compound; space group; functional; VB effective density of states at room temperature [per cm³]; VB1–VB2 splitting in the spin channel of the VBM [eV]; magnitude of the VBM offset between spin channels [eV]
Cs₃Ca(AsO₄)₂; C2/m, #12; r2SCAN meta-GGA; 2.9e+20; 0.03; 0.18
MnTiV4O12; C2; r2SCAN+U; 2.7e+20; 0.04; 1.92
K₂UPuO₆ (potassium uranium plutonium oxide); Fm-3m, #225; r2SCAN meta-GGA; 3.5e+20; 0.10; 1.37
SrCoRuO₅ (strontium cobalt ruthenium oxide); C2/c, #15; r2SCAN+U; 2.7e+20; 0.30; 0.73